DFT results

| Crystal | Space group | System | Theory | Remark | Electronic density of states near the Fermi level (within about 0.4 eV) [states/eV per atom] |
|---|---|---|---|---|---|
| Zn2IrSr | No. 160 | substitutional La on the Sr site, substituted fraction x = 1/8 | r2SCAN+SOC | doubtful | 0.468 |
| Nb5Ba2O9 | No. 123 | - | WC | - | 0.206 |
| ZnPdSrGe2 | No. 119 | neutral He interstitial, supercell of 25 atoms | HSE | - | 0.264 |
| Au6PdTi | No. 12 | substitutional Cd on the Pd site, substituted fraction x = 1/4 | HSE | - | 0.390 |